* orthorhombic HgBe4Se4Te (space group No. 44): PET-OMAD-S (machine-learned potential) bulk modulus K 67 GPa
* InGa4AlP6 (space group P3m1): DFT (LDA) calculated direct band gap 0.875 eV
* monoclinic Ta3NbAs4 (space group No. 5): DFT-r2SCAN a 4.874 Å, lattice parameter b 11.72 Å, c lattice constant 4.874 Å, density ρ 11.16 g/cm^3, average distance from each atom to its closest neighbor 2.612 Å, conventional unit cell angle β 90.09 °
* Mo2RuNi (space group I4/mmm): DFT-r2SCAN E_form 0.01 eV per atom
* tetragonal HfO2 (space group No. 137), at 5 GPa: DFT-r2SCAN frequency of the lowest Γ-point optical mode (negative values denote imaginary frequencies) 102.4 cm^-1, lattice thermal conductivity (κxx + κyy + κzz)/3 at room temperature 6.094 W/mK, lattice thermal conductivity κ⊥ (normal to c) at room temperature 6.585 W/mK, phonon thermal conductivity along the c-axis at room temperature 5.111 W/mK, mean κ_lat of the monoisotopic crystal at room temperature 6.100 W/mK [measured: HfO2 (monoclinic, P21/c) at ambient pressure: thermal conductivity 1.67 W/(m K) (311 K); HfO2 (phase not stated) at ambient pressure: thermal conductivity 1.14 W/(m K) (298 to 698 K), thermal conductivity 1.7 W/(m K) (typical insulator ceramic)]
* cubic TiNiZnIn (space group No. 216): MACE-MPA-0 (machine-learned potential) vL (polycrystal) 4.787 km s⁻¹, transverse sound velocity vt of the polycrystalline aggregate 2.374 km s⁻¹, Debye temperature (elastic) 320.0 K
* trigonal ZrNi2As2 (space group No. 164): DFT-HSE06 (remark: without LO-TO splitting) highest-frequency Γ mode without LO–TO splitting 284 cm^-1
* tetragonal ScGaAlN3 (space group No. 107), +3% biaxial strain parallel to (110): PBE0 calculated direct band gap 2.810 eV
* hexagonal IrRuGe (space group No. 189): SevenNet-l3i5 (machine-learned potential) E_form -0.09 eV per atom
* PbCd4SeTe4 (space group I4/mmm): PET-MAD-S 1.6 (machine-learned potential) frequency of the lowest Γ-point optical mode (negative values denote imaginary frequencies) 23.81 cm^-1
* tetragonal CaAgZnSi2 (space group No. 119), -1.5% biaxial strain parallel to (001): PET-OMat-S (machine-learned potential) (remark: without LO-TO splitting) highest-frequency Γ mode without LO–TO splitting 442 cm^-1
* rhombohedral Ba2PdCu (space group No. 160): DFT-PBEsol bulk modulus K 19 GPa
* monoclinic MgCdH2O2F2 (space group No. 6): DFT-r2SCAN (remark: doubtful) hole effective mass (harmonic mean over directions) 1.934 m₀
* HfZrSe4 (space group C2/m): DFT-HSE06 (remark: doubtful: it includes the strain energy of another functional's geometry) E_form -1.54 eV per atom
* Zr2SSeTe2 (space group Pm): optB88-vdW density of states N(E) averaged over approximately EF ± 0.2 eV 0.194 states/eV per atom
* tetragonal Sr2Li3Al4Si (space group No. 115): DFT-r2SCAN bulk resistivity at room temperature 47.8 μΩ cm
* rhombohedral Sr2AuO2F (space group No. 166): TASK (remark: doubtful) hole effective mass (harmonic mean over directions) 6.184 m₀
* tetragonal SrMgSb (space group No. 139), at 8 GPa: DFT-HSE06 calculated band gap 0.00 eV
* hexagonal Hf4AsC2S (space group No. 187), in the Hf4AuC2S lattice: DFT-PBEsol bulk resistivity at room temperature 29.6 μΩ cm
* Y2ZnGeN4 (space group I-4): PET-OMAD-S (machine-learned potential) frequency of the lowest Γ-point optical mode (negative values denote imaginary frequencies) 128.8 cm^-1
* rhombohedral In5P2AsSb2 (space group No. 160): vdW-DF3-opt2 (remark: doubtful: it includes the strain energy of another functional's geometry) E_form -0.10 eV per atom
* Y4C2SSe (space group P-6m2): DFT-PBEsol frequency of the lowest Γ-point optical mode (negative values denote imaginary frequencies) 67.17 cm^-1
* orthorhombic TiRhPdCu (space group No. 47): DFT-PBEsol E_form -0.57 eV per atom
* hexagonal Mo4SnGeC2 (space group No. 187): DFT-r2SCAN bulk resistivity at room temperature 48.4 μΩ cm